First-principles data

surface of amorphous HfO2, initially bare, with 0.8 HF per nm² added, recoil ejection of HfF from the surface, HfF given 27.29 eV along the outward surface normal as one unit, bound by 5 Hf-O bonds, Hf 2.00 Å beneath the top atom, 1.19 nm² cell, T = 0 K, one MD run, leaving fragment counted as the kicked atoms and any ligands that stayed on them, without those that detached / r2SCAN molecular dynamics (remark: a learned potential made the glass) / surface-ward force on the departing fragment at 91.3 fs: -0.69 eV/Å / surface-ward force on the departing fragment at 110.8 fs: 2.15 eV/Å / surface-ward force on the departing fragment at 128.8 fs: 2.46 eV/Å / surface-ward force on the departing fragment at 149.8 fs: 0.10 eV/Å / surface-ward force on the departing fragment at 170.8 fs: 2.60 eV/Å / surface-ward force on the departing fragment at 194.8 fs: 1.92 eV/Å